Task: estimate the transition-state theory on rev-vdW-DF2//r2SCAN+rVV10 (no better than guessing on published processes) result for the initial uptake of tricarbonyl(trimethylenemethane)ruthenium after the inhibitor trichloro(propyl)silane (100 Pa; a layer with a one-molecule gap in each cell wherever it stays) on bare TiN(100) versus amorphous Si3N4 with 4.3 NH2 and 4.3 NH per nm² (precursor at 10 Pa) (remark: this method missed its lab check on sticking probabilities; first steps on ideal surfaces, not a film's selectivity; one patch of a glass that a learned potential made; the limits are for a further step that takes 1 s or no time; the slab has a lower form; this approach missed its lab check on selectivity; uptake on Si3N4 is rough; uptake on TiN(100) is rough).
Answer: lower limit of lg(r_TiN(100)/r_Si3N4) at 150 °C 10.0, lower limit of lg(r_TiN(100)/r_Si3N4) at 250 °C 5.6, lower limit of lg(r_TiN(100)/r_Si3N4) at 350 °C 2.6, upper limit of the base-10 logarithm of the uptake rate on TiN(100) relative to Si3N4 at 150 °C 18.4, upper limit of the base-10 logarithm of the uptake rate on TiN(100) relative to Si3N4 at 250 °C 14.4 and upper limit of the base-10 logarithm of the uptake rate on TiN(100) relative to Si3N4 at 350 °C 11.8